Simulation summary

Task: estimate the r²SCAN+rVV10 result for Nb (110) on a Sb₂S₃ (100) substrate (remark: this method failed a lab check: work of separation).
Answer: interfacial work of separation 2.60 J m-2

Task: estimate the r²SCAN+rVV10 result for TiO₂ (100) [P4₂/mnm] on an AgGaTe₂ (110) substrate.
Answer: interfacial work of separation 0.48 J m-2, shortest film–substrate distance 1.94 Å and interface dipole 0.18 eV

Task: estimate the HSE06 + SOC result for a Ge₀.₉₆₈₇₅Si₀.₀₃₁₂₅/Al₀.₁₈₇₅Ga₀.₈₁₂₅As₀.₅P₀.₃₇₅Sb₀.₁₂₅ heterostructure, coherently strained to (110)-oriented GaAs (remark: this method failed a lab check: barrier for electrons).
Answer: conduction band lineup (Al0.1875Ga0.8125As0.5P0.375Sb0.125 measured from Ge0.96875Si0.03125) 0.291 eV

Q: What does r2SCAN give for Rh3Se8 on InGaAs2(001)?
A: The interfacial energy γ is 0.18 J m-2.

Task: estimate the r²SCAN+rVV10 result for HfSiO₄ (101) on a Si₃Ge (112) [diamond structure (110)] substrate.
Answer: interfacial work of separation 0.92 J m-2, shortest film–substrate distance 1.74 Å and interface dipole -0.78 eV

Task: estimate the r²SCAN+rVV10 result for Ti₂AlN (0001) on a cubic CdS (110) substrate (remark: this method failed a lab check: work of separation).
Answer: interfacial work of separation 2.81 J m-2

Q: What does r²SCAN+rVV10 with HSE06 band edges give for an In2Se3-tet/WTe₂ van der Waals heterostructure?
A: The conduction band lineup (In₂Se₃-tet measured from WTe₂) is -0.345 eV.

Q: What does r²SCAN with HSE06 band edges give for AlGaN₂ (0001) contacted by Zr₅Si₃ (remark: this method failed its lab check)?
A: The Φ_Bn is 1.05 eV and the Φ_Bp is 3.14 eV.